DFT results

Task: estimate the r2SCAN result for TiNb2Mo (P4/mmm).
Answer: R(450 nm) 57 %, R(550 nm) 56 %, R(633 nm) 58 % and R(650 nm) 58 %

Q: What does r2SCAN give for In$_{2}$Pd$_{7}$Ca$_{3}$ (R$\bar{3}$m, No. 166)?
A: The R(450 nm) is 55 %, the R(550 nm) is 60 %, the R(633 nm) is 59 % and the R(650 nm) is 60 %.

Q: What does r2SCAN give for SnZn$_{12}$ (I4/mmm, No. 139)?
A: The R(450 nm) is 87 %, the R(550 nm) is 86 %, the R(633 nm) is 86 % and the R(650 nm) is 86 %.

Q: What does r2SCAN give for Zn$_{9}$Rh$_{2}$La (I4$_{1}$/amd, No. 141)?
A: The R(450 nm) is 56 %, the R(550 nm) is 59 %, the R(633 nm) is 61 % and the R(650 nm) is 62 %.

Q: What does r2SCAN give for GaZr$_{2}$N (P6$_{3}$/mmc, No. 194)?
A: The R(450 nm) is 58 %, the R(550 nm) is 56 %, the R(633 nm) is 52 % and the R(650 nm) is 52 %.

Q: What does r2SCAN give for Ca2Rh (C2/m)?
A: The R(450 nm) is 46 %, the R(550 nm) is 48 %, the R(633 nm) is 52 % and the R(650 nm) is 52 %.

Task: estimate the r2SCAN result for PbHg$_{4}$Li$_{5}$ (P4/mmm, No. 123).
Answer: R(450 nm) 82 %, R(550 nm) 77 %, R(633 nm) 79 % and R(650 nm) 80 %

Q: What does r2SCAN give for PtBaGe$_{2}$Si (I4mm, No. 107)?
A: The R(450 nm) is 48 %, the R(550 nm) is 45 %, the R(633 nm) is 50 % and the R(650 nm) is 50 %.

Q: What does r2SCAN give for MgHf2Pt9 (P4/mmm)?
A: The R(450 nm) is 62 %, the R(550 nm) is 61 %, the R(633 nm) is 57 % and the R(650 nm) is 56 %.

Task: estimate the r2SCAN result for Ni$_{20}$Zr$_{6}$P$_{13}$ (P$\bar{6}$, No. 174).
Answer: R(450 nm) 45 %, R(550 nm) 46 %, R(633 nm) 50 % and R(650 nm) 50 %

Q: What does r2SCAN give for PdMgSi (P2$_{1}$/c, No. 14)?
A: The R(450 nm) is 51 %, the R(550 nm) is 50 %, the R(633 nm) is 53 % and the R(650 nm) is 53 %.

Q: What does r2SCAN give for IrFe$_{4}$Nb (F$\bar{4}$3m, No. 216)?
A: The R(450 nm) is 58 %, the R(550 nm) is 60 %, the R(633 nm) is 61 % and the R(650 nm) is 60 %.